Simulation summary

At the HSE06 level, Al4N3Sb (#6) shows a density of electronic states g(E) within roughly 0.2 eV on either side of the Fermi level of 0.152 states/eV per atom.

At the SOGGA level, Ru (#166) shows a density of electronic states g(E) within roughly 0.2 eV on either side of the Fermi level of 0.832 states/eV per atom and an avg. Fermi velocity v_F of 5.540 10⁵ m/s.

At the PBEsol+D3(BJ) level, AlCu2Ba (#166) shows a density of electronic states g(E) within roughly 0.2 eV on either side of the Fermi level of 0.536 states/eV per atom and an avg. Fermi velocity v_F of 5.426 10⁵ m/s.

At the LDA level, RuTi2Zr (#99) shows a density of electronic states g(E) within roughly 0.2 eV on either side of the Fermi level of 1.318 states/eV per atom and an avg. Fermi velocity v_F of 2.694 10⁵ m/s.

According to WC, ScCaBa2Sb2 (#115) has a density of electronic states g(E) within roughly 0.2 eV on either side of the Fermi level of 1.586 states/eV per atom.

According to r2SCAN, ordered ZnS0.6Se0.4 (#166) has a density of electronic states g(E) within roughly 0.2 eV on either side of the Fermi level of 0.114 states/eV per atom.

At the r2SCAN level, B2 InPd (uniaxial strain ∥ [110]: +1.6%, transverse dimensions constant) shows a density of electronic states g(E) within roughly 0.2 eV on either side of the Fermi level of 0.318 states/eV per atom, an avg. Fermi velocity v_F of 10.96 10⁵ m/s, an energy relative to the unstrained structure of 2.237 meV per atom and a uniaxial stress (+ tensile, − compressive) of 2.779 GPa.

According to HSE06, Ga2AgAu2 (#164) (remark: doubtful: it relaxed to a cell whose proportions differ from the given one's by over 8%) has a density of electronic states g(E) within roughly 0.2 eV on either side of the Fermi level of 0.199 states/eV per atom.

At the r2SCAN level, orthorhombic WP (uniaxial strain ∥ [100]: +2%, transverse dimensions constant) shows a density of electronic states g(E) within roughly 0.2 eV on either side of the Fermi level of 0.393 states/eV per atom, an energy relative to the unstrained structure of 5.849 meV per atom and a uniaxial stress (+ tensile, − compressive) of 6.254 GPa.

At the r2SCAN level, Heusler TiCo2Mn (cell parameters taken from MnCo2Sn) (remark: doubtful) shows a density of electronic states g(E) within roughly 0.2 eV on either side of the Fermi level of 0.330 states/eV per atom, an avg. Fermi velocity v_F of 4.520 10⁵ m/s, a spin polarization P close to the Fermi level of 78.91 % and a maximum local spin moment of 3.494 Bohr magnetons.

At the PBEsol level, AuRu2Y3 (#123) shows a density of electronic states g(E) within roughly 0.2 eV on either side of the Fermi level of 0.466 states/eV per atom, a shear modulus (VRH average) of 42.90 GPa, a Young's modulus (Voigt–Reuss–Hill average) of 114.1 GPa, an elastic stiffness constant C11 of 197.7 GPa, an elastic stiffness constant C12 of 53.43 GPa and an elastic stiffness constant C13 of 89.30 GPa.

According to HSE06, PtW (#38) has a density of electronic states g(E) within roughly 0.2 eV on either side of the Fermi level of 0.381 states/eV per atom, a shear modulus (VRH average) of 151.5 GPa, a Young's modulus (Voigt–Reuss–Hill average) of 393.2 GPa, a Hill-averaged Poisson ratio of 0.298, a longitudinal wave speed c_L in a polycrystal of 5.043 km s⁻¹ and a polycrystalline shear wave velocity of 2.706 km s⁻¹.

At the AM05 level, PtTa5 (#12) ((100) in-plane biaxial strain of +1.5%, no out-of-plane cell relaxation) shows a density of electronic states g(E) within roughly 0.2 eV on either side of the Fermi level of 0.696 states/eV per atom.

According to LDA, HfSn2 (Cmcm) (-1.5% biaxial strain in the (001) plane) has a density of electronic states g(E) within roughly 0.2 eV on either side of the Fermi level of 0.383 states/eV per atom.

At the LDA level, AlCuNi (#63) shows a density of electronic states g(E) within roughly 0.2 eV on either side of the Fermi level of 0.278 states/eV per atom.

At the LAK level, SrYRu2Ge2 (P4mm) (on the lattice of SrCaRu2Ge2) shows a density of electronic states g(E) within roughly 0.2 eV on either side of the Fermi level of 0.616 states/eV per atom.

At the r2SCAN level, AuBiIn (F-43m) shows a density of electronic states g(E) within roughly 0.2 eV on either side of the Fermi level of 0.579 states/eV per atom and an avg. Fermi velocity v_F of 8.331 10⁵ m/s.

According to r2SCAN+SOC, InIr2Hf (#139) has a density of electronic states g(E) within roughly 0.2 eV on either side of the Fermi level of 0.222 states/eV per atom and an avg. Fermi velocity v_F of 8.772 10⁵ m/s.

At the r2SCAN level, ordered Sr0.25Ca0.75Ge (#8) shows a density of electronic states g(E) within roughly 0.2 eV on either side of the Fermi level of 0.351 states/eV per atom.

At the optB86b-vdW level, BaLi2SbP (#107) (cell parameters taken from Li2BaAsP) shows a density of electronic states g(E) within roughly 0.2 eV on either side of the Fermi level of 0.080 states/eV per atom.

According to LDA, LuTiGa (P4/nmm) has a density of electronic states g(E) within roughly 0.2 eV on either side of the Fermi level of 1.073 states/eV per atom.

According to HSE06, La3SeS2 (P-3m1) has a density of electronic states g(E) within roughly 0.2 eV on either side of the Fermi level of 0.465 states/eV per atom.

According to PBEsol, Sb4AlNAs4 (#82) ([110] axis strained uniaxially by +1%) has a density of electronic states g(E) within roughly 0.2 eV on either side of the Fermi level of 0.197 states/eV per atom, an energy relative to the unstrained structure of 0.216 meV per atom and a uniaxial stress (+ tensile, − compressive) of 0.320 GPa.

According to LDA, MnVCaP2 (#119) has a density of electronic states g(E) within roughly 0.2 eV on either side of the Fermi level of 0.912 states/eV per atom, a spin polarization P close to the Fermi level of 6.95 % and a maximum local spin moment of 1.659 Bohr magnetons.